DFT results

PET-OMAD-S (machine-learned potential) gives tetragonal SnZrTe4 (I-4) (remark: without LO-TO splitting) a highest optical phonon frequency at Γ of 228 cm-1.
r2SCAN gives Ga2Si2O7 (C2/m) (on the lattice of Al2Si2O7) (remark: without LO-TO splitting) a highest optical phonon frequency at Γ of 1291 cm-1.
PET-MAD-S 1.6 (machine-learned potential) predicts that trigonal GaIn2As2Sb (P-3m1) (remark: without LO-TO splitting) has a highest optical phonon frequency at Γ of 146 cm-1.
r2SCAN predicts that HfZr3Ag2 (P4mm) (remark: without LO-TO splitting) has a highest optical phonon frequency at Γ of 205 cm-1.